We ran r2SCAN+D4 on monoclinic B2S3Cl2 (P21) and found that its volume per atom is 25.1 Å³ per atom. We ran r2SCAN+U+rVV10 on CrF3 (I4132) and found that its magnetization M is 0.75 μ_B/atom. When tetragonal SnFe2Ti2 (P4/mbm) is calculated with r²SCAN, the crystal density is 6.96 g cm⁻³, the energy relative to competing phases is 144 meV/atom, the energy of cohesion is 4.53 eV per atom and the DOS at EF is 0.62 per eV per atom. We ran r²SCAN on tetragonal In2Au4K (I4/mcm) (no spin) and found that its crystal density is 10.89 g cm⁻³, its energy of cohesion is 3.10 eV per atom and its DOS at EF is 0.25 per eV per atom. When tetragonal MnCuSr2O5 (P42/mmc) is calculated with r²SCAN, the volume per atom is 12.2 Å³ per atom. When trigonal LuLi2AsS (P3m1) is calculated with r²SCAN, the ΔEf is -1.50 eV per atom. We ran r²SCAN on cubic Ag6SrO8 (Fm-3m) and found that its calculated band-gap energy is 0.00 eV. When GdZnAlGe2 (P3m1) is calculated with r²SCAN, the G is 46 GPa and the Young's modulus (Y) is 116 GPa. We ran r²SCAN on CeNi2Si2 (I4/mmm) and found that its ΔEf is -0.81 eV per atom. When orthorhombic ErCl3 (Cmcm) is calculated with vdW-DF3-opt2, the volume per atom is 22.9 Å³ per atom. We ran HSE06 on Li3TaO4 (I-43m) and found that its magnetization M is 0.00 μ_B/atom. We ran r²SCAN on orthorhombic Rh2Mg2LiSb (Amm2) and found that its magnetization M is 0.10 μ_B/atom. We ran r2SCAN+rVV10 on hexagonal BiYbLi (P63mc) and found that its magnetization M is 0.00 μ_B/atom. We ran r2SCAN+rVV10 on monoclinic PtPd2Cu3Tl2O8 (C2/c) and found that its maximal altermagnetic spin-splitting energy is 0.48 eV, its average AM spin splitting is 0.101 eV and its energy by which the lowest altermagnetic ordering is favored over its best non-AM competitor is 1.1 meV per magnetic atom. When orthorhombic Ir2SrB2 (Fddd) is calculated with r²SCAN, the calculated band-gap energy is 0.00 eV. When Gd2Rh3Ga (R-3m) is calculated with r²SCAN, the G is 49 GPa and the Young's modulus (Y) is 132 GPa.